First-principles data

| compound | space group | system | method | result |
|---|---|---|---|---|
| CaGe₂Ni | Cmcm | - | DFT-PBEsol | formation energy from the elements -0.60 eV/atom |
| C₂NbZr₂ (131) | C2/m | - | DFT-r2SCAN | hydrogen adsorption energy calculated with the r²SCAN functional -0.99 eV; *OH adsorption energy ΔE from r2SCAN -2.413 eV; r2SCAN adsorption energy of H relative to that of OH 1.42 eV |
| CaRu2As2 | I4/mmm | - | DFT-r2SCAN | bulk modulus K 104 GPa |
| MnRuAs2 | Pmc21 | - | DFT-r2SCAN | net spin moment 0.74 μ_B/atom |
| V5AlC2 | Immm | (121) surface | DFT-r2SCAN | γ_surf 2.66 J/m^2 |
| Cd₂Dy | P6/mmm | - | DFT-r2SCAN | formation energy from the elements -0.38 eV/atom |
| BCrO₄Pb (101) | Pnma | - | r2SCAN+rVV10 | semilocal ionization energy 4.89 eV; CBM depth below vacuum (semi-local functional) 2.85 eV |
| O₁₃Sr₅V₃ | P6₃/m | - | DFT-r2SCAN | modulus of rigidity (G) 32 GPa; E 84 GPa |
| Mo₂O₉Zn₃ | P2₁/m | - | r2SCAN+U | modulus of rigidity (G) 28 GPa; E 71 GPa |
| Sr2Au3Ge5 | Ibam | (021) surface | DFT-r2SCAN | vacuum work function 3.93 eV |
| CuGaS₄Zn₂ | I4̄ | - | DFT-r2SCAN | formation energy from the elements -0.84 eV/atom |
| alpha-Ga2O3 | R-3c | (0001) surface | r2SCAN+U | valence band maximum below the vacuum level 7.01 eV |
| Fe₅Ti (041) | Cmmm | - | DFT-r2SCAN | γ_surf 2.53 J/m^2 |
| CdCu₂S₂SiTe₂ | C2 | point defect V_{S}⁰ | r2SCAN+rVV10 | vacancy-induced Δμ_tot 0.00 μB |
| CaCdW2O8 | I-4 | - | DFT-HSE06 | calculated band gap E_g 4.72 eV |
| In₁₂O₂₈ReV₃ | Imm2 | - | DFT-r2SCAN | cell volume per atom 12.1 Å³ per atom |